{"compound": "FeSn2", "space_group": "#140", "method": "r2SCAN meta-GGA", "ρ [g/cm3]": 8.45, "cohesive energy [eV atom⁻¹]": 3.60, "total DOS at the Fermi energy [per eV per atom]": 0.184}
{"compound": "Mg3Sb2", "space_group": "#43", "method": "r2SCAN meta-GGA", "ρ [g/cm3]": 3.66, "decomposition energy ΔEd (compound minus competing phases) [meV atom⁻¹]": 45, "cohesive energy [eV atom⁻¹]": 2.52, "experimental value": "Mg3Sb2 (P-3m1): density = 4.088 g/cm³ (298 K)"}
{"compound": "BaSn3", "space_group": "#194", "method": "r2SCAN meta-GGA", "ρ [g/cm3]": 6.34, "cohesive energy [eV atom⁻¹]": 3.45, "total DOS at the Fermi energy [per eV per atom]": 0.403}
{"compound": "LiBaN", "space_group": "#131", "method": "r2SCAN+rVV10", "ρ [g/cm3]": 4.31, "decomposition energy ΔEd (compound minus competing phases) [meV atom⁻¹]": 54, "cohesive energy [eV atom⁻¹]": 3.41, "total DOS at the Fermi energy [per eV per atom]": 0.05}
{"compound": "YSn2", "space_group": "#63", "method": "rev-vdW-DF2", "ρ [g/cm3]": 6.95, "decomposition energy ΔEd (compound minus competing phases) [meV atom⁻¹]": -16, "total DOS at the Fermi energy [per eV per atom]": 0.44}
{"compound": "BeSiS3", "space_group": "C2221", "method": "r2SCAN+rVV10", "ρ [g/cm3]": 2.47, "decomposition energy ΔEd (compound minus competing phases) [meV atom⁻¹]": 38, "cohesive energy [eV atom⁻¹]": 4.50}
{"compound": "KInP2", "space_group": "#4", "method": "r2SCAN+rVV10", "ρ [g/cm3]": 3.22, "decomposition energy ΔEd (compound minus competing phases) [meV atom⁻¹]": 19, "cohesive energy [eV atom⁻¹]": 3.13}
{"compound": "InAlO3", "space_group": "#161", "method": "r2SCAN meta-GGA", "ρ [g/cm3]": 6.20, "decomposition energy ΔEd (compound minus competing phases) [meV atom⁻¹]": 60, "cohesive energy [eV atom⁻¹]": 5.42}